{"formula": "SiMe4 adsorbed on amorphous HfO2 with 6.7 OH per nm²", "case": "coverage 0.84 per nm², intact", "xc": "rev-vdW-DF2//r2SCAN+rVV10", "remark": "not checked against measurements; one small patch, and a learned potential made the glass", "E_ads (negative for stable adsorption) [eV]": -0.54}
{"formula": "HF on the dehydroxylated, siloxane-bridged α-quartz SiO2(0001) surface", "case": "coverage 0.70 per nm², intact", "xc": "HSE06-D3//r2SCAN+rVV10", "remark": "not checked against measurements", "E_ads (negative for stable adsorption) [eV]": -0.22}
{"formula": "Cr(CO)6 adsorbate on a bare silicon (100) substrate, p(2×2) buckled-dimer surface", "case": "coverage 0.85 per nm², intact", "xc": "RPBE-D3//r2SCAN+rVV10", "remark": "the same calculation in r2SCAN+rVV10 missed its lab check", "E_ads (negative for stable adsorption) [eV]": -0.07}
{"formula": "SiMe4 adsorbed on amorphous Al2O3 with 7.2 OH per nm²", "case": "coverage 0.90 per nm², intact", "xc": "HSE06-D3//r2SCAN+rVV10", "remark": "not checked against measurements; one small patch, and a learned potential made the glass; the surface is metastable, as it has a lower form", "E_ads (negative for stable adsorption) [eV]": -0.69}